Simulation summary

Crystal  Space group  System  Method  Computed E_gap [eV]
PbSO4  Pmn21  -  SCAN  4.4
Cd2PtZn  P4/mmm  -1.2% biaxial strain in the (001) plane  PBEsol  0.0
NaScZr2O6  Fm-3m  -  PBE  0.9
ZrSn2S3Se3  -  sheet, on the lattice of TiSn2S3Se3  HSEsol  1.1
K4AgAlSn2  C2/m  -  PBEsol  0.2
Zn2SSe  P3m1  (0001)-plane biaxial strain: +2.4%, cell clamped out of plane  PBEsol  1.3
CrCoAs  P4/nmm  -  LDA  0.0
Sc3InN4  I4/mmm  -  HSE03  1.4
MoHfC2  P-3m1  constrained to the MoCrC2 lattice  PBE  0.0
In4GaAlAs6  Cm  pressure: 2 GPa  RPBE  0.3
SnSi11  Cm  -  r2SCAN  0.3
BN  -  atomically thin sheet  revPBE+D3(BJ)  4.7